DFT results

r2SCAN gives Al at the coincidence interface of Ru(0001) with β-Si3N4(0001) (one solute atom per 1.58 nm², matched at 25:3 surface cells, rotated by 30°, Si3N4 strained by 2.6% and 2.6%) (remark: this method missed its lab check; an idealized interface, with no sites tried inside the Si3N4; may not be fully relaxed; includes a transfer of charge that parted faces wouldn't have) a Rice-Wang strengthening energy per solute atom (positive = strengthening, negative = embrittling), solute remaining on the Si$_{3}$N$_{4}$ surface of 1.78 eV and a change in work of separation per unit area, solute on the Si$_{3}$N$_{4}$ fracture surface of 0.18 J/m².

r2SCAN+rVV10 predicts that a freestanding (001)-oriented rutile TiO$_{2}$ (P42/mnm) film 5 cation layers thick (bare surfaces) (remark: not checked against measurements) has a diagonal component of the surface stress tensor along the 4.58 Å cell edge (tension positive) of 1.12 N/m, a surface stress ⊥ 4.58 Å cell edge (+ tensile, − compressive) of 1.12 N/m and an absolute off-diagonal component of the surface stress tensor, with one axis along the 4.58 Å cell edge of 2.30 N/m.

r2SCAN predicts that an O self-interstitial (O$_{\mathrm{i}}$) in tetragonal rutile stannic oxide (charge +1, C1 but nearly C2 symmetry, atom: the defect's O, with 1 O and 2 Sn as neighbours) has an on-site force constant along the stiffest axis (all other atoms fixed) of 40.2 eV/Å², an on-site force constant along the intermediate principal axis (all other atoms fixed) of 11.6 eV/Å² and an on-site IFC (softest axis, other atoms fixed) of 2.07 eV/Å².

HSE06 predicts that tetragonal (P42/nmc) ZrO2 with Tm on 12.5% of the cation sites and compensating vacancies on 3.12% of the O sites (stress-free, one quasi-random Zr28Tm4O62 cell) (remark: not checked against measurements) has a shortest axis of the pseudocubic unit cell of 5.112 Å, an intermediate pseudocubic lattice constant of 5.118 Å and a longest edge of the pseudocubic cell of 5.155 Å.